DFT results

At the DFT-HSE06 level, Cd-doped wurtzite ZnO with Cd on 8.33% of cation sites (zero external stress, random alloy modelled by one Zn44Cd4O48 SQS) (remark: not checked against measurements) shows an ε_⊥^S (static, E ⊥ c) of 8.30 and a low-frequency dielectric constant for E ∥ c, clamped cell of 9.27.
According to ωB97M-V/SMD//B3LYP-D4, the aqueous cleavage of the Zn-O bond of Zn(OH)(H2O)2-OGa(OH)2(H2O) (a cluster model of an oxide of In, Ga, Zn or Sn, such as IGZO or ITO) by oxalic acid (3 added explicit waters, c(etchant) = 1 mol/L, via initial addition of the new group to the metal) (remark: this method missed its lab check; includes the metal's uptake of water; the metal may hold too few waters; forms with a further bridge, which can be much lower, were left out) has an electronic energy of the reactant complex relative to the isolated reactants of -122.4 kJ/mol, a ΔE‡_el (separated reactants → TS1, Zn-O bond formation) of -118.9 kJ/mol, an electronic energy ΔE of intermediate 1 (bond unbroken, new ligand other than H₂O on the metal centre) with respect to the free reactants of -132.6 kJ/mol, an electronic energy of the second transition state (formation of the Zn–O bond) with respect to the isolated reactants of -122.3 kJ/mol, an electronic energy, with respect to the isolated reactants, of the second intermediate with the bond unbroken and a new group other than H2O bound to the metal centre of -131.8 kJ/mol and an electronic energy of the third intermediate relative to the separated reactants (with the bond whole and a new group other than water on the metal) of -148.0 kJ/mol.
According to B2GP-PLYP-D3(BJ)//ωB97X-D3(BJ), the gas-phase dissociative electron attachment e⁻ + LaCl2(OMe) → LaCl2 + OCH3⁻ (remark: not checked against measurements) has a reaction threshold energy from thermochemistry at 0 K of 3.45 eV.
According to r²SCAN+rVV10, the band of the rock of CH3 bonded to C (mixed with the rock of CH3 bonded to N; the highest in wavenumber of 3 such; 5 modes per cell) at the reacting site after the step O-H* + Hf(NEtMe)4 → O-Hf(NEtMe)3* + HNEtMe on α-cristobalite SiO2(101) with 4.9 single silanols per nm² (1.6 nm² cell) (remark: the product may have lower forms) has a contrib. of named motion to band of 36 %.
According to DFT-r2SCAN, N occupying the oxygen site in amorphous 2:1:1 In-Ga-Zn oxide (on O site, pre-defect bond distances 1.98 Å to Zn and 2.07/2.15/2.28 Å to In) (remark: a learned potential made the glass; not checked against measurements, and a related check on crystals missed; one site in one model) has a reaction energy for filling the oxygen vacancy with ½N2 (charge state 0 → -1, Fermi level at the CBM, negative if favorable) of 1.38 eV and a reaction energy for filling the oxygen vacancy with ½N2 (charge state +2 → -1, Fermi level at the CBM, negative if favorable) of 1.41 eV.
At the rev-vdW-DF2 level, an ordered monolayer of the amine C12H27N (R-NH2 → RNH2*, R = dodecyl) on clean monoclinic WO3(001) (remark: not checked against measurements; a small difference, which magnifies errors) shows a differential reaction energy per molecule from 1.84 to 3.69 molecules/nm² (negative = favorable) of -2.5 eV.
At the DFT-r2SCAN level, a pair made of a substitutional nitrogen impurity at the oxygen site and a substitutional strontium impurity at the hafnium site in baddeleyite-type HfO2 (charge +3, at a 3-fold site of O, C1 symmetry, local vibrational mode: the highest of 2, mainly a stretch of O-N) shows a proportion of the vibrational mode's kinetic energy localised on the nitrogen of the defect of 0.59, a squared amplitude of the normalised mass-weighted eigenvector on one O atom at a distance of 1.25 Å from the defect N of 0.37 and a squared amplitude of the normalised mass-weighted eigenvector on one O atom at a distance of 1.28 Å from the defect N of 0.03.
At the ωB97X-D3(BJ) level, gaseous SbH2(tBu)⁻ (doublet, anion of: (tert-butyl)dihydridoantimony) (remark: the ion is at best metastable) shows a shortest centre–ligand Sb–H bond distance of 1.730 angstrom, a longest center-to-ligand Sb–H distance of 1.812 angstrom, an antimony–carbon distance (centre to ligand) of 2.414 angstrom, a minimum C-Sb-H angle of 82 °, a largest ∠C–Sb–H of 139 ° and an angle between two Sb–H bonds of 85 °.
According to r²SCAN+rVV10, wurtzite Zn0.67Mg0.33O with aluminum substituted on 8.33% of cation sites and a compensating cation-vacancy concentration of 4.17% of cation sites (zero external stress, random alloy modelled by one Zn26Mg16Al4O48 SQS) (remark: not checked against measurements) has a piezoelectrically stiffened longitudinal sound velocity along the c axis of 6.52 km s⁻¹.
According to CCSD(T)//ωB97X-D3(BJ), the gas-phase dissociative ionization e⁻ + CI → C⁺ + I + 2 e⁻ (remark: not checked against measurements) has a reaction threshold energy from thermochemistry at 0 K of 13.84 eV.
According to DFT-r2SCAN, an O atom (bonded to 1 In and 3 Ga; 2.59 Å from the defect) at interstitial H (charge -1; as H on metal; nearest metals Ga at 1.7 Å, In at 2.0 Å, Ga at 3.1 Å, Ga at 3.2 Å and Ga at 3.2 Å) in indium gallium oxide (amorphous, 1 In per 5 Ga) (remark: not checked against measurements; a learned potential made the glass; usually not the lowest form at this charge; includes a lasting rearrangement of the glass; without the cell's charged background, about 0.2 eV higher per unit of positive charge; with the core hole its sign may differ) has an initial-state chemical shift of the O 1s binding energy from its mean in the defect-free film of -0.43 eV and an initial-state O 1s core-level binding energy shift relative to the same atom in the defect-free structure of -0.07 eV.
According to scalar-relativistic r²SCAN, a single gas-phase pair of neutral He and Kr atoms (lowest electronic state obtained, classical binary collision, repulsive part of the potential only, krypton on helium at rest, incident energy in the lab frame) (remark: this method missed its lab check on noble gases' repulsion below 80 eV) has an elastic stopping cross section at 2194 eV of 313 eV Å², an elastic stopping cross section at 6581 eV of 438 eV Å², an elastic stopping cross section at 21936 eV of 528 eV Å² and an elastic stopping cross section at 65808 eV of 555 eV Å².
According to LAK + Boltzmann transport with a constant mean free path, trigonal Hg3NbF6 (P-31m) (relaxed using the r2SCAN functional) (remark: the same calculation in r2SCAN missed its lab check; without dispersion, so weakly bound layers or chains may lie too far apart; the mean Hall coefficient's sign depends on the scattering that is assumed; may not be converged; so anisotropic that a polycrystal's value can lie far from the mean; numerically unsure, as it hardly conducts in one direction) has an ordinary low-field Hall coefficient R_H for B ∥ a at 295 K (negative for electrons) of -3.75 ×10⁻¹⁰ m³/C, a weak-field ordinary Hall constant at 295 K for a c-axis field (positive if hole-like) of -2.15 ×10⁻¹⁰ m³/C and an ordinary Hall coefficient R_0 in the weak-field limit at 295 K, averaged over directions (negative for electron-like carriers) of -3.22 ×10⁻¹⁰ m³/C.
According to r²SCAN+rVV10, a full inhibitor layer of aniline (bound by aniline → C6H6N* + ½ H2) on NiAl(110) (clean surface) (lateral cell area 0.92 nm², 4.3 molecules per square nanometre) (remark: this method missed its lab check on layers' densities and losses) has an average ΔE of reaction per molecule of -0.62 eV and a reaction energy for refilling the vacancy left by the most weakly bound molecule of -0.55 eV.
According to CCSD(T)//ωB97X-D3(BJ), the gas-phase dissociative ionization e⁻ + IrHF → IrH + F⁺ + 2 e⁻ (remark: not checked against measurements; a ground state's spin is unsure) has a reaction threshold energy from thermochemistry at 0 K of 21.23 eV.
At the DFT-r2SCAN level, a near-interface As dangling bond back-bonded to one Al, one Ga and one In in Al2O3/As-terminated In0.5Ga0.5As(001) (1.1 Å into the In0.5Ga0.5As from interface 1, the upper As-terminated (001) face of In0.5Ga0.5As against Al2O3, total charge -1, reaction: As-H + H in a bond of the channel → bare As + H2) (remark: one path at one site in one model; the bonds that change differ from those named; the H2 is bound to the site; the end is hardly a minimum; only H's modes are counted, with one too many at the saddle; not checked against measurements) shows a ZPE correction to E_a,fwd with ordinary hydrogen (protium) of 0.046 eV, a change in forward barrier height due to zero-point energy, deuterated of 0.033 eV, a zero-point shift of the backward barrier, protium of 0.001 eV, a zero-point shift of the backward barrier, ²H of 0.001 eV, a ZPE correction to the reaction energy (H) of 0.045 eV and a zero-point energy correction to the reaction energy, with deuterium of 0.032 eV.
At the PBEsol on HSE06 geometries level, a pair made of a substitutional fluorine impurity at the oxygen site and a vacancy on the oxygen sublattice in alpha-Al2O3 (charge 0, spin 1/2, about C1 symmetry, nucleus: F with 3 Al at 1.77 to 2.07 Å, part of the defect, 2.53 Å from the atom with the most spin) (remark: in a test radical the isotropic part was over 25% off the all-electron value) shows an isotropic part of the fluorine-19 hyperfine coupling of 1198 MHz and a ¹⁹F axial hyperfine parameter (A∥ − a_iso)/2 of 73.2 MHz.
According to r²SCAN+rVV10, wurtzite GaN with Gd on 4.17% of the cation sites (stress-free, one quasi-random Ga46Gd2N48 cell) has a cell volume per cation of 23.13 Å3, a c/a ratio of 1.624 and a mean u parameter of 0.3774.
At the LAK on r²SCAN geometries level, an In atom (bonded to 6 O; 3.55 Å from the defect) at an O vacancy (charge +2; the missing O was bonded to 4 In; nearest metals In at 1.8 Å, In at 2.3 Å, In at 2.7 Å, In at 2.7 Å and In at 3.4 Å) in indium zinc oxide (amorphous, 1 In per 1 Zn) (remark: such values missed their lab check, which had only other elements; a learned potential made the glass; the structure isn't a minimum in HSE06; includes a lasting rearrangement of the glass) shows a ¹¹⁵In C_Q of 212 MHz.
According to optB88-vdW//r²SCAN+rVV10, the reaction MoCl5 → MoCl5* (between the inhibitors) at a full inhibitor layer of butanal (bound by butanal → C4H7O* + ½ H2; 5.9 per nm²), less one molecule per cell, on Mo (110), bare (1.54 nm² of surface per supercell) (remark: not checked against measurements; the inhibitors move aside, over an unknown barrier; the top may be a constrained point on the way into the layer) has an E_TS relative to the separated reactants of -1.36 eV.
At the ωB97X-D3(BJ) level, gaseous GeCl2(PH3) (name: dichloro(phosphine)germanium) shows a germanium–chlorine distance (centre to ligand) of 2.241 angstrom, a Ge–P distance of 2.538 angstrom, an angle between two Ge–Cl bonds of 99 ° and a Cl–Ge–P interatomic angle of 83 °.
At the rev-vdW-DF2 level, atomic O on the Ru/Si-terminated CsCl-type RuSi(110) surface (least strongly bound atom of the O adlayer (5.5 nm⁻², 4 per cell), lowest-energy site, other adatoms remaining on the surface) (remark: the layer reconstructs the surface, and other reconstructions may be lower) shows an O z-coordinate relative to the top atoms of the clean slab (positive towards vacuum) of 0.96 angstrom, a r(O–nearest Si) of 1.65 angstrom, a r(O–nearest Ru) of 2.05 angstrom, a nearest-neighbor O–O distance between this atom and the rest of the layer of 2.54 angstrom and a Bader net atomic charge Q(O) of -1.26 e.
According to DFT-r2SCAN, an extra ruthenium atom in H-free silicon oxycarbide glass containing 9% C (in the -1 charge state, mean over the most stable site of each cell) (remark: this method missed its lab check; the glass is a bond-switching model) has a distance between Ru and the closest atom of 2.04 angstrom.
According to r²SCAN+rVV10, the reaction H2 → H* + H* on amorphous MoO3, OH coverage 4.1 nm⁻² (native MoOx model) (1.46 nm² of surface per supercell) (remark: one patch of a glass that a learned potential made) has a Bader charge on the reacting Mo atom in the transition state of 2.62 e and a Bader charge on the reacting O atom in the transition state of -1.01 e.
According to DFT-r2SCAN, a Zn atom (bonded to 4 O; 3.90 Å from the defect) at an O vacancy holding one H (charge -1; as H on metal; the missing O was bonded to 1 In, 2 Ga and 1 Zn; nearest metals Ga at 1.7 Å, Ga at 1.7 Å, Zn at 1.9 Å, In at 2.6 Å and Ga at 3.2 Å) in amorphous mixed oxide of indium, gallium and zinc in the atomic proportions 1:3:6 (remark: not checked against measurements; a learned potential made the glass; metals trap two of the electrons, and in HSE06 such forms are almost never as stable as charge +1; without the cell's charged background, about 0.2 eV higher per unit of positive charge; with the core hole its sign may differ) has an initial-state chemical shift of the Zn 1s binding energy from its mean in the defect-free film of 0.12 eV and an initial-state Zn 1s core-level binding energy shift relative to the same atom in the defect-free structure of -0.11 eV.
According to PBE0-D3(BJ)//ωB97X-D3(BJ), the gas-phase dissociative electron attachment e⁻ + GeFCl → GeCl + F⁻ (remark: not checked against measurements) has a reaction threshold energy from thermochemistry at 0 K of 2.08 eV.
According to DD-r²SCAN, nitrogen at an interstitial site in Si (total spin moment of 0 μB in the +1 charge state and 1 μB in the 0 charge state) has a configuration-coordinate difference ΔQ between the q = +1 and q = 0 equilibrium geometries of 1.84 amu^½ Å and a max. atomic displacement, +1/0 of 0.32 angstrom.
At the RPBE level, a pair made of a vacancy on the selenium sublattice and hydrogen at an interstitial site in 2H-WSe2 (2H structure, cell fixed at measured values, net charge +1, local symmetry C_3v) shows a ⟨d(H–W)⟩ over 3 W neighbors of the defect H of 2.048 angstrom.
According to PBE0-D3(BJ) on r²SCAN+rVV10 geometries, the reaction Si-H + HBr → Si-Br + H2 of one molecule with one Si-H bond in a-SiN:H with 20 at.% H (Si44N62H26 model) (one site selected for low final-state energy, d(Si–H) = 1.48 Å, attacked Si with 1 H and 3 N neighbors, leaving H with 1 Si) (remark: the glass is a bond-switching model) has a theoretical E_g (Γ point, unreacted cell without the molecule) of 5.20 eV, a theoretical E_g(Γ) of the cell in the reactant complex of 5.19 eV, a theoretical electronic gap of the cell at k = 0 in the transition state (TS) of 4.50 eV and a theoretical Γ-point electronic gap of the cell in the reaction's final state of 5.10 eV.
According to r²SCAN-D4/SMD//B3LYP-D4, the H3PO4-aided aqueous reaction of water with the SiO2 model cluster Si(OH)F2-OSi(OH)3 that breaks the Si–O bond (plus 3 explicit H2O, etchant conc. 1 M, proceeding associatively) (remark: this method missed its lab check; the change with temperature is unreliable) has a base-10 logarithm of the per-bond Eyring rate in s⁻¹ at 80 °C and an etchant concentration of 1 mol L⁻¹ of 4.2 and a base-10 logarithm of the per-bond Eyring rate in s⁻¹ at 160 °C and an etchant concentration of 1 mol L⁻¹ of 3.5.
According to rev-vdW-DF2, CH2NH(ads) → CH2(ads) + NH(ads) on mixed-terminated (N/Ti) TiN(100) (remark: not checked against measurements) has a reaction energy with each species adsorbed separately of 1.17 eV.
According to PBE0-D3(BJ), the gas-phase reaction Rh(acac)(cod) → Rh(cyclo[CH2CH2CHCHCH2CHCHCH])(acac) + H (acac: acetylacetonate, cod: 1,5-cyclooctadiene) (remark: not checked against measurements) has a molar enthalpy of reaction at 298 K of 357.1 kJ/mol and a reaction entropy at 298 K and 1 bar of 131 J/(mol K).